Simulation summary

tetragonal MoSi (P4/nmm, #129) by revTPSS => density of states N(E) averaged over approximately E_F ± 0.2 eV 0.353 states/eV per atom
trigonal VTiHfN3 (P3m1, #156), -0.8% biaxial strain in the (0001) plane by r2SCAN+SOC => density of states N(E) averaged over approximately E_F ± 0.2 eV 0.485 states/eV per atom, E_strained − E_unstrained 1.731 meV/atom, average in-plane stress (tensile positive) -3.708 GPa